Simulation summary

* the reaction MoCp2Cl2* + Al(CH3)3* → MoCp2Cl* + Al(CH3)3Cl* on Mo(110): harmonic transition-state theory on rev-vdW-DF2 (remark: this method missed its lab check on barriers; a pose with a barely broken bond is lower; the barrier may be far too high, as the path may not begin at the reactant's lowest pose; DFT didn't follow the whole path) log10 of the backward rate constant in s⁻¹ (300 °C, per site at unit coverages) -17.1
* cubic GaSb [F$\bar{4}$3m, #216], H interstitial at the (111) intrinsic stacking fault, charge state +1: PBEsol on r2SCAN geometries (remark: not checked against measurements) segregation energy (on the lowest site in the fault, negative if bound, from the side of the polar fault on which the guest's energy is lower) -0.042 eV
* H-elimination step cyclo[C(CH$_{2}$CH$_{3}$)(SiH)CHCHCHCH]* → cyclo[C(CH$_{2}$CH$_{3}$)(Si)CHCHCHCH]* + H* on a NiSi(111) slab with Ni/Si termination: RPBE//rev-vdW-DF2 (remark: the surface itself rearranges) activation barrier from the adsorbed reactant 0.69 eV
* bare Mo(110) versus amorphous SiO2 with 4.1 OH per nm², initial uptake of tetrakis(dimethylamido)titanium with no inhibitor, precursor at 10 Pa: transition-state theory on rev-vdW-DF2//r2SCAN+rVV10 (no better than guessing on published processes) (remark: this method missed its lab check on sticking probabilities; first steps on ideal surfaces, not a film's selectivity; one patch of a glass that a learned potential made; the slab has a lower form; this approach missed its lab check on selectivity; uptake on Mo(110) may be too high; uptake on SiO2 may be too high) log10 of the uptake rate on Mo(110) over that on SiO2 (150 °C) 0.0, log10 of the uptake rate on Mo(110) over that on SiO2 (250 °C) 0.4, log10 of the uptake rate on Mo(110) over that on SiO2 (350 °C) 1.8
* the gas-phase dissociation B(tBu)Cl2 → BCl2 + tBu: B2GP-PLYP-D3(BJ)//ωB97X-D3(BJ) (remark: not checked against measurements) bond dissociation energy at 0 K 4.07 eV
* 4H-SiC, Al at the Si position, polytype 4H, site Si_h, q = -1, N$_{def}$ = 1E20 cm^-3, carrier scattering excluded: r2SCAN + T-matrix and Boltzmann transport (remark: this method missed its lab check on dopants that give free carriers; the defect's scattering is probably a little low) lattice thermal conductivity at 300 K (perpendicular to c) 411 W/(m K), lattice thermal conductivity at 300 K (along c) 339 W/(m K)
* Mo/o-Hf$_{0.5}$Zr$_{0.5}$O$_{2}$/Mo stack in short circuit ((001)-oriented Pca2_1 film, (110)-oriented metal), 8 cation planes thick, ordered alloy, bcc Mo strained to fit the film, abrupt single-domain model, polarization counted from cubic fluorite, polarized from bottom to top, with one O vacancy between cation planes 5 and 6 from the bottom, on a site that is threefold in the bulk, one per 79 Å², neutral cell, planes counted from the interface that the polarization points away from: r2SCAN+rVV10 (remark: not checked against measurements; the defect is spread over several sites) out-of-plane polar cation-anion offset in cation plane 2 0.20 Å, out-of-plane polar cation-anion offset in cation plane 3 0.21 Å, out-of-plane polar cation-anion offset in cation plane 4 0.20 Å, out-of-plane polar cation-anion offset in cation plane 5 0.24 Å, out-of-plane polar cation-anion offset in cation plane 6 0.34 Å, out-of-plane polar cation-anion offset in cation plane 7 0.40 Å
* amorphous In$_{2}$O$_{3}$ (a-In$_{2}$O$_{3}$), O atom (bonded to 4 In; 3.98 Å from the defect) (the higher in coupling of 2 such) at an O vacancy holding one H (charge +1; as H on metal; the missing O was bonded to 3 In; nearest metals In at 2.3 Å, In at 2.7 Å, In at 2.8 Å, In at 2.8 Å and In at 3.6 Å): HSE06 on r2SCAN geometries (remark: such values missed their lab check; a learned potential made the glass) quadrupole coupling C_Q of ¹⁷O 2.05 MHz
* gaseous TaO(NH2)3, name: triamidooxotantalum: binary-encounter-Bethe (BEB) theory on Hartree-Fock orbitals with an ωB97M-V threshold (remark: not checked against measurements; Hartree-Fock's electronic state may differ from DFT's) electron-impact ionization rate coefficient (Maxwellian electrons, kT = 2 eV) 2.9e-16 m³/s, electron-impact ionization rate coefficient (Maxwellian electrons, kT = 3 eV) 2.4e-15 m³/s, electron-impact ionization rate coefficient (Maxwellian electrons, kT = 5 eV) 1.6e-14 m³/s, electron-impact ionization rate coefficient (Maxwellian electrons, kT = 10 eV) 8.4e-14 m³/s
* beta-Si$_{3}$N$_{4}$ [P6$_{3}$/m, #176], vacancy on the Si sublattice, net magnetization 1 μB (q = -3), 0 μB (q = -4): DD-r2SCAN (remark: an unsure charge correction) transition level above valence band (-3/-4) 3.97 eV, transition level below conduction band (-3/-4) 2.98 eV
* gaseous ZnCl2(NH3), name: amminedichlorozinc: PBE0-D3(BJ)//ωB97X-D3(BJ) (remark: not checked against measurements) vertical ionization energy 10.24 eV, adiabatic ionization energy 9.73 eV, vertical electron affinity 0.26 eV, adiabatic electron affinity 0.48 eV, anion vertical detachment energy 1.76 eV
* diamond-cubic Ge, substitutional Br dopant: DD-RSH-CAM (remark: a charge may not be stable; a further charge may be stable; this method missed its lab check) lowest stable charge -1 e
* a free-standing (101) film of 6 cation layers cut from polar orthorhombic (Pmn21) HfO2, indexed on a 3.4 × 5.1 × 3.8 Å cell, with 1 × (OH⁻ added on the positive face and H⁺ added on the negative face) per 26 Å² cell, faces named by its polarization as cut: HSE06 on r2SCAN+rVV10 geometries (remark: not checked against measurements; the film left that phase as it relaxed, and what it became depends on the search; sensitive to the arrangement of H) vacuum level at the polarization's positive face minus that at its negative face 0.51 eV
* appearance of O⁺ from gaseous MnOCl$_{2}$ under electron impact (co-products: MnCl$_{2}$ + 2 e⁻): PBE0-D3(BJ)//ωB97X-D3(BJ) (remark: not checked against measurements; the double hybrid and the other functionals disagree) thermochemical threshold energy at 0 K 16.12 eV
* amorphous InGaZnO4 of low density (5.53 g/cm³), O atom (of a hydroxyl; neighbours Zn at 2.02 Å (which has 4 O), Zn at 2.06 Å (4 O), Zn at 2.10 Å (4 O); H at 0.972 Å; 0.97 Å from the defect) at interstitial H (charge -1; as a hydroxyl; nearest metals Zn at 2.4 Å, Zn at 2.5 Å, Zn at 2.6 Å, In at 3.3 Å and Ga at 3.4 Å): r2SCAN ΔSCF (remark: a learned potential made the glass; it may ionize in a larger cell; metals trap two of the electrons, and in HSE06 such forms are almost never as stable as charge +1; includes a lasting rearrangement of the glass; without the cell's charged background, about 0.2 eV higher per unit of positive charge) core-level O 1s binding-energy shift (relative to its element's mean in the defect-free film) 2.42 eV
* dissociative attachment process e + SnF$_{2}$Cl$_{2}$ → F⁻ + SnFCl$_{2}$ in the gas phase: PBE0-D3(BJ)//ωB97X-D3(BJ) (remark: not checked against measurements) thermochemical threshold energy at 0 K 1.20 eV
* pristine Ru(0001), reaction HCOOH → O2CH* + H* (by O-H scission), lateral cell area 1.01 nm², under 10 Pa of gas: transition-state theory on r2SCAN+rVV10 (remark: this method missed its lab check on sticking probabilities; with estimated vibrations) Arrhenius activation energy of the reaction from the adsorbed state (250 °C) 0.18 eV, log10 of the prefactor of the reaction from the adsorbed state in s⁻¹ (250 °C) 13.4, log10 of the rate constant of the reaction from the adsorbed state in s⁻¹ (250 °C) 11.7, log10 of the reverse rate constant in s⁻¹ (250 °C) 0.5, log10 of the reaction probability per collision (250 °C) 0.0
* SiO$_{2}$ on (001)-oriented Si (structure model 3), Si dangling bond (backed by three Si, a centre of the Pb family) near the interface, 0.9 Å into the Si from interface 1, total charge 0, reaction: Si• + H2 → Si-H + H: HISS + transition-state theory with a kT/h prefactor (remark: one path at one site in one model; the released atom ends up bonded, not free; the same calculation in HSE06 missed its lab check) log10 of the zero-point-corrected forward rate per second (at 125 °C) 1.1, log10 of the zero-point-corrected forward rate per second (at 400 °C) 6.1, log10 of the zero-point-corrected reverse rate per second (at 125 °C) 8.5, log10 of the zero-point-corrected reverse rate per second (at 400 °C) 10.6
* reaction Me-amd* → CH3CNCH3* + CH3N* on Ru/Si-terminated CsCl-type RuSi(110), Me-amd: N,N'-dimethylacetamidinate: harmonic transition-state theory on rev-vdW-DF2 (remark: this method missed its lab check on barriers) log10 of the forward rate constant in s⁻¹ (200 °C) -0.7, log10 of the forward rate constant in s⁻¹ (300 °C) 1.6, log10 of the forward rate constant in s⁻¹ (400 °C) 3.2, log10 of the backward rate constant in s⁻¹ (300 °C, per site at unit coverages) -0.2
* appearance of Cl⁺ from gaseous GeH$_{3}$Cl under electron impact (co-products: GeH$_{3}$ + 2 e⁻): B2GP-PLYP-D3(BJ)//ωB97X-D3(BJ) (remark: not checked against measurements) thermochemical threshold energy at 0 K 16.96 eV
* borophosphosilicate glass with a 3:2:14 molar ratio of boron to phosphorus to silicon (model composition Si$_{28}$B$_{6}$P$_{4}$O$_{75}$), one CO2 molecule, energetically preferred site in one glass model, centered 2.95 Å from the nearest atom of the unperturbed network, closest approach C–O at 2.94 Å: PBE0-D3(BJ) on r2SCAN+rVV10 geometries (remark: not checked against measurements; the glass is a bond-switching model) solution energy (from the free gas, negative if bound) -0.38 eV
* unsupported 6-cation-layer ZrO$_{2}$ (110) slab cleaved from the tetragonal P42/nmc phase, Miller indices referred to a 3.6 × 3.6 × 5.2 Å cell, 2×1 surface cell, clean surfaces, symmetry-constrained: one-shot HSE06 on r2SCAN+rVV10 orbitals and geometries (remark: this method missed its lab check; keeps its phase only while its symmetry is held; the k-mesh can miss a band edge) ionisation energy (from the bulk band edge, mean of both faces) 9.21 eV
* the gas-phase oxidative addition Pt(acac)2 + NH3 → PtH(acac)2(NH2), acac: acetylacetonate: r2SCAN-D4//ωB97X-D3(BJ) (remark: the same calculation in ωB97M-V missed its lab check on transition metals' reaction enthalpies; a species has a lower, rearranged form) reaction enthalpy at 298 K 65.5 kJ/mol
* α-cristobalite SiO$_{2}$(101) with single silanols (one OH per surface Si) at 4.9 per nm², reaction Ge-O-H* + Hf(NMe2)4 → Ge-O-Hf(NMe2)3* + HNMe2 (next cycle's ligand exchange; following O-H* + GeCl4 → O-GeCl3* + HCl and then O-GeCl3* + H2O → O-GeCl2(OH)* + HCl and then O-GeCl2(OH)* + H2O → O-GeCl(OH)2* + HCl and then O-GeCl(OH)2* + H2O → O-Ge(OH)3* + HCl; the grafted Ge is bonded to one O of the surface), surface supercell of 1.63 nm²: RPBE//r2SCAN+rVV10 (remark: not checked against measurements; includes a rearrangement after desorption; other bonds change too) desorption energy of the gaseous product -0.73 eV